crystal & functional & result \\
\hline
O hopping along Si⁴⁺-O-Si⁴⁺ in amorphous SiO2, model D (across 40: Si-O-Si 142°) & HSE06 (CP2K, on relaxed structures) & reaction energy of the hop -0.00432 eV; activation barrier E_a for the diffusion jump 1.57 eV \\
sample 3 of the contact of amorphous Ti0.33Si0.67 on silicon with Si replaced by B at plane 3, site 2 (4 Si neighbours) & PET-MAD (a learned potential, unrelaxed) & segregation energy ΔE_seg vs. bulk -0.000307 eV \\
oxygen on a monolayer of Rh on Pt(111), after 3 L of O2 at 350 K & kinetic Monte Carlo on r2SCAN (our DFT code) & oxygen coverage 0.089 ML \\
sample 1 of the contact of amorphous Hf0.50Si0.50 on silicon with Si replaced by B at plane 3, site 1 (4 Si neighbours) & r2SCAN (VASP, relaxed, spin orbit: False) & segregation energy ΔE_seg vs. bulk -0.522 eV; ΔSBH for electrons 0.585 eV; ΔV (doped − undoped) -11.2 Å^3 \\
oxygen on a monolayer of Ni on Cu on Ni(111) at +7% strain & BEEF-vdW (Quantum ESPRESSO) & oxygen adsorption energy (θ = 1/4 ML) -2.75 eV; perpendicular O vibrational frequency at 1/4 ML 399 cm-1 \\
sample 7 of Si0.5Ge0.5 contacted by amorphous Ti0.50(Si,Ge)0.50 with the Si atom at site 1 of plane 3 (adjacent to 3 Ge and 1 Si) replaced by P & HSE06 + SOC & segregation energy ΔE_seg vs. bulk -0.7 eV; ΔSBH for electrons -0.949 eV \\
Si hopping along C(for Si²⁺)-O-Ge(for Si³⁺) at a Si(111)/SiO2 interface, model A (across 12: Si-O-Si 135°) & PET-MAD (a learned potential, repeats: 2x2x1) & formation energy (reference: atom in c-Si) 0.858 eV; activation barrier E_a for the diffusion jump 2.46 eV \\
Σ3 (110) twist boundary in molybdenum with interstitial sulfur at position 2 & PET-MAD (a learned potential) & segregation energy per point defect -0.000781 eV; interfacial energy of the grain boundary 0.651 J/m2; excess volume V_ex 0.627 angstrom \\
oxygen on Ru(0001), after 3 L of O2 at 350 K & PET-MAD (a learned potential) & adsorption energy of the last O atoms added -3.40 eV; E_ads,avg(O) -3.46 eV \\
a Σ5(210) grain boundary in Cu with C in hole 1, in a 3-fold cell & r2SCAN (CP2K, on a learned potential's structure) & area-specific resistance 0.3574 fΩ m² \\
S-on-Si substitution with 2 Ti and 4 Si neighbours in the film of the a-Ti0.50Si0.50-on-Si contact (site 1, sample 6) & r2SCAN (VASP, relaxed) & segregation energy ΔE_seg vs. bulk -1.24 eV; ΔSBH for electrons -0.0776 eV; ΔV (doped − undoped) -1.45 Å^3 \\
B hopping along O-Ge(for Si⁴⁺)-O at a thick rough Si(001)/SiO2 interface, model C (around 24: Si-O-Si 136° and 125°) at -2.0% strain with charge +1 & PET-MAD (a learned potential) & reaction energy of the hop -0.643 eV; activation barrier E_a for the diffusion jump 1.45 eV \\
C-doped Ru (11-22) GB (substitutional, loose + tight sites) & PET-MAD (a learned potential) & segregation energy per point defect -0.221 eV; interfacial energy of the grain boundary 0.236 J/m2; excess volume V_ex 0.653 angstrom \\
(20-21) grain boundary in ruthenium with sulfur replacing the host atom at the compressed site & PET-MAD (a learned potential) & segregation energy per point defect -0.162 eV; interfacial energy of the grain boundary 0.716 J/m2; excess volume V_ex 0.584 angstrom \\
Pb migration along the Si¹⁺–Si¹⁺–O path at the Si(110)/SiO2 interface under +4.0% strain (model A, entry 30, Si–Si bond length 2.36 Å, Si–O–Si bond angle 143°) & PET-MAD (a learned potential) & formation energy (reference: atom in c-Si) 1.22 eV; reaction energy of the hop 0.803 eV \\
Sb for Si in plane 2 (site 3, with 2 Ti and 4 Si as neighbours) at a contact of amorphous Ti0.50Si0.50 on Si, sample 14 & HSE06 + SOC & segregation energy ΔE_seg vs. bulk -1.00 eV; ΔSBH for electrons -0.067 eV \\
formation of H3Si–Al(SH)–SiH3 from Al(SH) and H3Si–SiH3 by insertion & HSE06 (PySCF) & insertion activation energy ΔE‡ 95.28 kJ mol⁻¹; reaction energy ΔE -99.62 kJ mol⁻¹; attacker singlet/triplet gap 209.19 kJ mol⁻¹ \\
oxygen on Zr(0001), after 10 L of O2 at 450 K & kinetic Monte Carlo on PET-MAD (a learned potential) & oxygen coverage 0.82 ML \\
boron migrating across the O–Si(IV)–O unit around site 20 at a thick, rough interface between Si(001) and SiO2 (model C, total charge +1, 135° and 123° Si–O–Si bridges) & PET-MAD (a learned potential) & reaction energy of the hop 0.270 eV; activation barrier E_a for the diffusion jump 2.13 eV \\
O hopping along Si¹⁺-CH2(for O)-Si³⁺ at a Si(001)/SiO2 interface, model B (across 31: Si-O-Si 167°) at +7.0% strain & hybrid DFT (HSE06) & reaction energy of the hop -0.381 eV; activation barrier E_a for the diffusion jump 3.02 eV \\
As substituting for Ge in the amorphous Ti0.62(Si,Ge)0.38 contact film on Si0.5Ge0.5 (site 5, 7 Ti neighbors, sample 2) & r2SCAN (VASP, relaxed) & segregation energy ΔE_seg vs. bulk -1.66 eV; ΔSBH for electrons -0.0646 eV; ΔV (doped − undoped) 5.85 Å^3 \\
CO2-loss channel of F2(HO)Si–OCOF & CCSD(T) at the basis limit & activation energy 0.859 eV; reaction energy -1.075 eV \\
C hopping along Si⁰-Si²⁺-NH(for O) at a Si(001)/SiO2 interface, model A (entry 47: Si-Si 2.36 Å, Si-O-Si 147°) & PET-MAD (a learned potential) & reaction energy of the hop 1.47 eV; activation barrier E_a for the diffusion jump 2.68 eV \\
formation of H3C–SiF2–SnH3 from SiF2 and H3C–SnH3 by insertion & MP2 (PySCF, basis: jun-cc-pV(Q+d)Z) & insertion activation energy ΔE‡ 104.62 kJ mol⁻¹; reaction energy ΔE -183.71 kJ mol⁻¹; attacker singlet/triplet gap 292.38 kJ mol⁻¹ \\